{"compound": "monoclinic HfO2", "space_group": "P21/c", "system": "Os on Hf's site, charge -3, spin 1/2, about C1 symmetry, nucleus: O with 1 Os at 1.97 Å and 2 Hf at 1.98 to 2.10 Å, 1.97 Å from the atom with the most spin", "method": "r²SCAN on HSE06 geometries", "remark": "this charge is never the stable one; in a test radical the isotropic part was over 25% off the all-electron value", "isotropic ¹⁷O hyperfine coupling a [MHz]": -10.6, "axial ¹⁷O hyperfine coupling b (A∥ = a + 2b) [MHz]": -10.7}
{"compound": "θ-Al2O3", "space_group": "C2/m", "system": "Mg on Al's site next to Mg on Al's site, charge +1, spin 3/2, on the Al site with 4 O at a mean 1.77 Å and the Al site with 6 O at a mean 1.93 Å, about C1 symmetry, nucleus: O with 3 Al at 1.78 to 1.96 Å, 4.84 Å from the atom with the most spin", "method": "PBEsol on HSE06 geometries", "isotropic ¹⁷O hyperfine coupling a [MHz]": -8.82, "axial ¹⁷O hyperfine coupling b (A∥ = a + 2b) [MHz]": -11.9, "quadrupole coupling eQVzz/h of ¹⁷O [MHz]": -0.71, "net spin on the atom (in its Voronoi cell) [electrons]": 0.222}